Computed values

Crystal & Space group & System & Method & Remark & Result \\
\hline
amorphous InGaZnO$_{4}$ cooled from the melt at 270 K/ps & - & O atom (bonded to 1 In, 1 Ga and 1 Zn; 2.58 Å from the defect) at interstitial H (charge -1; as H on metal; nearest metals Zn at 1.6 Å, In at 2.1 Å, Ga at 2.3 Å, Ga at 2.9 Å and Ga at 3.0 Å) & DFT (r2SCAN) & not checked against measurements; a learned potential made the glass; usually not the lowest form at this charge; without the cell's charged background, about 0.2 eV higher per unit of positive charge; with the core hole its sign may differ & initial-state O 1s binding-energy shift (relative to its element's mean in the defect-free film) 0.14 eV; initial-state O 1s binding-energy shift (relative to the same atom without the defect) -0.32 eV \\
a-Al$_{2}$O$_{3}$ (7.2 OH/nm²) & - & O atom (bonded to C, and to Al of the surface) of intact adsorbed HCOOH, adsorbate coverage of 0.90 per nm² & HSE06 ΔSCF on r2SCAN+rVV10 geometries & one small patch, and a learned potential made the glass; the surface is metastable, as it has a lower form; at best metastable, as a reacted form is lower & core-level O 1s binding energy (from the vacuum level of the adsorbate-free surface, calibrated to one measured line) 538.88 eV; core-level O 1s binding-energy shift (relative to the substrate's own line) 2.89 eV \\
NH-terminated TiN(111) (1 ML of NH on the sites of the next N layer) & - & Cl atom (in ClMoO2; bonded to Mo; accepting 2 H bonds from N) of the adsorbed product of the step N-H* + MoO2Cl2 → N-MoO2Cl* + HCl, adsorbate coverage of 1.08 per nm² & PBEsol ΔSCF on r2SCAN+rVV10 geometries & not checked against measurements; an idealized termination; the product may have lower forms & core-level Cl 2p3/2 binding-energy shift (relative to Cl bonded to Mo in gaseous MoO2Cl2, after adding the adsorbate-free surface's work function) -4.48 eV \\
the reaction CCCH2CH(O)CC* → CCCH2CHO* + C2* on W(110) & - & - & optB88-vdW//rev-vdW-DF2 & not checked against measurements & reaction energy (each species adsorbed separately) -0.25 eV \\
monoclinic HfO2(010) between TiN(001) electrodes & - & Hf atom (bonded to 4 O at 1.94 to 2.08 Å and 1 F at 2.06 Å; bonded to the added F; 3.4 Å into the monoclinic HfO2(010) from the electrode's outer plane) at interstitial F (2.0 Å into the monoclinic HfO2(010) from the electrode's outer plane) in a stack & LAK ΔSCF on r2SCAN geometries & atoms' shifts narrowly missed their lab check; one small model of the interface; the stack has a lower, rebuilt form; includes a wider rearrangement of the stack; atoms move off their sites; a final state screened by an electron from the metal, up to 1 eV under the poorly screened one; the oxide's binding energies are probably too high & difference of the Hf 4f binding energy from that of gaseous HfF4 (the solid's counted from the Fermi level, and the gas's from the vacuum level) -7.85 eV \\
NiAl & Pm-3m & free-standing 0.72 nm thick (100) film, 5 atomic layers, both faces Al-terminated, 300 K, current along [010] & RPBE on rescaled r2SCAN geometries & not checked against measurements; a slightly lower magnetic state may exist & ballistic conductance per width (Fermi level shifted by -0.2 eV) 9.11 G₀/nm; ballistic conductance per width (Fermi level shifted by -0.1 eV) 10.5 G₀/nm; ballistic conductance per width (Fermi level shifted by +0.1 eV) 12.5 G₀/nm; ballistic conductance per width (Fermi level shifted by +0.2 eV) 12.7 G₀/nm \\
BHBr$_{2}$(a) → BHBr(a) + Br(a) on the Mo(111) facet & - & - & r2SCAN+rVV10//rev-vdW-DF2 & the same calculation in rev-vdW-DF2 missed its lab check; a reactant or product has no intact minimum; further bonds break past the saddle & activation barrier from the adsorbed reactant 0.05 eV; energy of the transition state relative to the gas-phase reactant -3.16 eV \\
the gas-phase dissociative electron attachment e⁻ + GeCl2Br → GeCl2⁻ + Br & - & - & B2GP-PLYP-D3(BJ)//ωB97X-D3(BJ) & not checked against measurements & thermochemical threshold energy at 0 K -0.03 eV \\
gaseous BF2Cl & - & name: chlorodifluoroborane & ωB97X-D3(BJ) & - & B-F distance (center to ligand) 1.317 Å; B-Cl distance 1.743 Å; Cl-B-F angle 120 degrees; F-B-F angle 119 degrees \\
amorphous oxide with a metal composition of In:Ga:Zn = 5:1:6 & - & O atom (bonded to 1 In and 2 Zn; 2.55 Å from the defect) at an O vacancy holding one H (charge -1; as H on metal; the missing O was bonded to 4 In; nearest metals In at 1.7 Å, In at 2.2 Å, In at 2.3 Å, In at 2.6 Å and In at 3.7 Å) & DFT (r2SCAN) & not checked against measurements; a learned potential made the glass; it may ionize in a larger cell; metals trap two of the electrons, and in HSE06 such forms are almost never as stable as charge +1; without the cell's charged background, about 0.2 eV higher per unit of positive charge; with the core hole its sign may differ & initial-state O 1s binding-energy shift (relative to its element's mean in the defect-free film) -0.52 eV; initial-state O 1s binding-energy shift (relative to the same atom without the defect) 0.14 eV \\
dissociative electron ionisation of an isolated C$_{2}$F$_{5}$Br molecule into C$_{2}$F$_{5}$⁺, atomic bromine and 2 outgoing electrons & - & parent molecule: bromopentafluoroethane & r2SCAN-D4//ωB97X-D3(BJ) & - & thermochemical threshold energy at 0 K 12.14 eV \\
S adsorbed on clean Ni(111), coverage 14.4 nm⁻² & - & surface area of 0.62 nm² per cell & RPBE//r2SCAN+rVV10 & a rebuilt layer, which a real surface needn't reach; its electronic state is in doubt; r2SCAN+rVV10 missed its lab check on level shifts & work function 5.09 eV; change in work function from the unmodified surface 0.17 eV \\
α-quartz SiO2(0001) with 9.7 F per nm² & - & recoil ejection of SiF2 from the surface, individual trajectory after a 17.83 eV surface-normal kick toward the vacuum on SiF$_{2}$ as a whole, linked to the slab by 2 Si–O bonds, its Si located 1.29 Å below the uppermost atom, 1.44 nm² cell at 0 K & r2SCAN molecular dynamics & may be off, as the trajectory didn't conserve energy well & kinetic energy of the SiF2 along the normal (at 235.35 fs) 0.16 eV; kinetic energy of the SiF2 along the normal (at 295.35 fs) 0.15 eV; kinetic energy of the SiF2 along the normal (at 361.56 fs) 0.39 eV \\
clean Si(001)-2×1 with rebonded SB steps & - & reaction Si3H8(g) → SiH(SiH3)2* + H* (dissociative adsorption) at two neighbouring rebonded atoms at a step's foot (bare Si and bare Si), 4.73 nm² cell & r2SCAN+rVV10 & not checked against measurements; a structure isn't fully relaxed; other bonds change too; the steps were kept buckled, though a level form with spins is lower in some methods & reaction energy (from the separated reactants to the product) -2.87 eV \\
breakup of surface-bound SiCl$_{3}$OC(CH$_{3}$)(CHC(CH$_{3}$)(O)) into surface-bound acac and SiCl$_{3}$ fragments on the IrSi(011) slab terminated by silicon (bulk cell edges b < a < c) & - & acac: acetylacetonate & harmonic transition-state theory on RPBE//rev-vdW-DF2 & - & log10 of the backward rate constant in s⁻¹ (300 °C, per site at unit coverages) -5.9; log10 of the reaction probability per collision from the gas (300 °C) -18.8 \\
wurtzite GaN with 2.08% Be on the cation sublattice and 2.08% O on the anion sublattice & - & stress-free, Ga$_{47}$BeN$_{47}$O SQS supercell, one configuration & DFT (PBEsol) & not checked against measurements & longitudinal sound speed along c at open circuit 7.97 km/s \\
zincblende BP & - & Si interstitial, atoms exchanged with reservoirs of the pure elements & hybrid DFT (HSE06) & a lower state may be missing; not checked against measurements & formation energy with Fermi level in mid gap 8.51 eV; most stable charge with Fermi level in mid gap 0.00 e; formation energy with Fermi level at valence band top (charge +2) 6.98 eV; formation energy with Fermi level at valence band top (charge +1) 7.74 eV; formation energy with Fermi level at valence band top (charge 0) 8.51 eV \\
amorphous In-Ga-Zn oxide (In:Ga:Zn = 2:1:1) & - & O atom (neighbours Ga at 1.86 Å (which has 4 O), Ga at 1.87 Å (4 O), In at 2.12 Å (6 O)), defect-free, quenched sample 2 & DFT (r2SCAN) & not checked against measurements; a learned potential made the glass & initial-state O 1s binding-energy shift (relative to its element's mean in the defect-free film) 0.19 eV \\
gallium nitride GaN & P6$_{3}$mc & prismatic SF lying in the (11-20) plane, rigid-body shift (1/2)[1-101] & LDA on r2SCAN geometries & not checked against measurements & fault energy 1036 mJ/m² \\
surface reaction CH$_{3}$C_ads → CH$_{3}$_ads + C$_{ads}$ at the Al-terminated (100) surface of RuAl & - & - & rev-vdW-DF2 & - & C-C distance in the transition state (breaking bond) 2.23 Å; magnitude of the transition state's imaginary frequency (rigid slab) 359 cm-1; net Bader charge on the adsorbate in the transition state -2.37 e; zero-point correction to the forward barrier -0.09 eV \\
the gas-phase dissociative electron attachment e⁻ + Sn(O2CH) → Sn⁻ + O2CH & - & - & r2SCAN-D4//ωB97X-D3(BJ) & not checked against measurements & thermochemical threshold energy at 0 K 2.58 eV \\
Hf$_{0.5}$Zr$_{0.5}$O$_{2}$:Sc (Pca2₁, 6.25% cation-site substitution, 1.56% of O sites vacant for charge balance) & - & Hf$_{15}$Zr$_{15}$Sc$_{2}$O$_{63}$ SQS supercell, one configuration, matched to the polar phase's (111) plane at -3% biaxial strain, own lowest-energy orientation & r2SCAN+rVV10 & - & mean Bader charge of Sc 2.11 e; mean Bader charge of Hf 2.72 e; mean Bader charge of Zr 2.68 e; mean Bader charge of O -1.35 e \\
vanadium on W's site in free-standing monolayer 2H-WS2 & - & - & hybrid DFT (HSE06) & such values missed their lab check & transition level above valence band (0/-1) 0.76 eV; transition level below conduction band (0/-1) 1.61 eV; transition level relative to the vacuum level (0/-1) -5.36 eV \\
Si(nPr)Cl3 adsorbed on bare β-Mo2N(001) & - & coverage 0.69 per nm², intact & rev-vdW-DF2 & the same calculation in r2SCAN+rVV10 missed its lab check; the surface is metastable, as it has a lower form; at best metastable, as a reacted form is lower in r2SCAN+rVV10; a bond of the surface opens & adsorption energy (negative if bound) -1.77 eV \\